DFT results

According to r²SCAN, the V_C defect in 4H-silicon carbide (4H polytype, charge +2, on the C site with 4 Si at 1.89 Å) (remark: such values missed their lab check) has an initial-state contribution to the C 1s XPS binding-energy shift from the pristine crystal, averaged over 12 atoms 3.1 Å from the defect centre of 1.03 eV.